DFT results

With r2SCAN, we obtain for the hafnium zirconium oxide HfZr3O8 (space group I-42m, no. 121) ((100) plane strained biaxially by -0.75%) a photon energy at which the absorption coefficient reaches 10 μm⁻¹ of 5.042 eV, a R(589 nm) of 15.26 %, a refractive index at a wavelength of 589 nm of 2.282, a k (589 nm) of 0.000, a refractive index at a wavelength of 193 nm of 2.946 and a k (193 nm) of 0.940.